DFT results

formula  space group  case  theory  remark  result
GaN(10-10), with one NH2 on each top Ga and one H on each top N  -  surface N atom (bonded to 2 H and Ga, and to Mo of the adsorbate; 0.1 Å above the adsorbate-free surface's top heavy atom) beside intact adsorbed MoO2Cl2, coverage 1.01 per nm²  r2SCAN on r2SCAN+rVV10 geometries  -  N Bader charge (ground state) -1.39 e; final-state Bader charge of N, including the core-hole charge -1.30 e
pristine platinum (111) substrate  -  N atom (bonded to 3 Pt of the surface) of adsorbed atomic N, at a coverage of 0.94/nm²  r2SCAN on r2SCAN+rVV10 geometries  -  N Bader charge (ground state) -0.59 e; final-state Bader charge of N, including the core-hole charge -0.76 e; core-hole-induced increase in the adsorbate's Bader electron count (overestimates CT) 1.17
(0001) surface of β-Si3N4 with NH2 and NH coverages of 6.0 and 6.0 nm⁻²  -  N atom (in a molecule with no bond to the surface; bonded to 2 N; accepting an H bond from N) of intact adsorbed benzotriazole, at a coverage of 0.67/nm²  r2SCAN on r2SCAN+rVV10 geometries  -  N Bader charge (ground state) -0.09 e; final-state Bader charge of N, including the core-hole charge -0.37 e; core-hole-induced increase in the adsorbate's Bader electron count (overestimates CT) 0.09
bare diamond(100), with symmetric dimers (2×1)  -  N atom (in C4H12NSi; bonded to 2 C and Si) of reacted SiMe3(NMe2) (split into C4H12NSi (on C) and CH3 (on C)), coverage 0.99 per nm²  r2SCAN on r2SCAN+rVV10 geometries  other products may be lower  N Bader charge (ground state) -1.43 e; final-state Bader charge of N, including the core-hole charge -1.31 e; core-hole-induced increase in the adsorbate's Bader electron count (overestimates CT) 0.30
an extra N atom in amorphous W4N  -  in one cell, at the highest saddle of the easiest endless path, with nearby atoms W 1.96, W 2.00, W 2.04, W 2.12 Å away  r²SCAN  a learned potential made the glass  net Bader charge of the nitrogen atom -1.46 e; approx. partial volume V_N 7.7 Å³; largest shift in a host atom's position (one tungsten atom) 0.39 Å
(2×1)-reconstructed Si(100) surface with one Si–NH2 and one Si–H per dimer, all Si–NH2 on the same side of the row  -  surface N atom (bonded to 2 H and Si, and to Zr of the adsorbate; 0.1 Å below the adsorbate-free surface's top heavy atom) beside intact adsorbed Zr(NMe2)4, at a coverage of 0.85/nm²  r2SCAN on r2SCAN+rVV10 geometries  -  N Bader charge (ground state) -1.63 e; final-state Bader charge of N, including the core-hole charge -1.46 e
4H-SiC  P63mc  beryllium–nitrogen complex (Be_Si–N_C), 4H polytype, charge -1, on the Si site with 4 C at 1.89 to 1.90 Å and the C site with 4 Si at 1.88 to 1.90 Å, atom: N with 3 Si at 1.82 Å and 1 Be at 2.09 Å, part of the defect  r²SCAN  -  net Bader charge on N in the ground state -2.31 e
(2×1)-reconstructed Ge(100) surface with one Ge–OH and one Ge–H per dimer, all Ge–OH on the same side of the row  -  N atom (in C4H12NSi; bonded to 2 C and Si; accepting an H bond from O) of the adsorbed product of the step O-H* + SiH2(NEt2)2 → O-SiH2(NEt2)* + HNEt2, at a coverage of 0.78/nm²  r2SCAN on r2SCAN+rVV10 geometries  the product may have lower forms  N Bader charge (ground state) -1.53 e; final-state Bader charge of N, including the core-hole charge -1.33 e; core-hole-induced increase in the adsorbate's Bader electron count (overestimates CT) 0.15
pristine MgO(100)  -  N atom (bonded to 2 C and Si, and to Mg of the surface; one of 2 alike) of intact adsorbed SiH2(NEt2)2, at a coverage of 0.57/nm²  r2SCAN on r2SCAN+rVV10 geometries  -  N Bader charge (ground state) -1.51 e; final-state Bader charge of N, including the core-hole charge -1.33 e; core-hole-induced increase in the adsorbate's Bader electron count (overestimates CT) 0.14
wurtzite AlN  -  sulfur–vacancy complex (S_N–V_N), q = -2  r²SCAN  leaves out electrons in basins with no nucleus  Bader charge of one N atom 4.3 Å from the defect center -2.43 e; Bader charge of one N atom 4.5 Å from the defect center -2.40 e
bare cubic TaN(100), distorted  -  surface N atom (bonded to 4 Ta, and to Al of the adsorbate; 0.2 Å above the adsorbate-free surface's top heavy atom) beside intact adsorbed AlEt3, coverage 0.65 per nm²  r2SCAN on r2SCAN+rVV10 geometries  the thin slab distorts; the surface is metastable, as it has a lower form  N Bader charge (ground state) -1.83 e; final-state Bader charge of N, including the core-hole charge -1.52 e
an extra N atom in amorphous Ru70Ta30  -  in one cell, at the most stable site, with nearby atoms Ta 2.05, Ta 2.09, Ru 2.10, Ta 2.13, Ru 2.14 Å away  r²SCAN  a learned potential made the glass  net Bader charge of the nitrogen atom -1.39 e; approx. partial volume V_N 4.2 Å³; largest shift in a host atom's position (one tantalum atom) 0.32 Å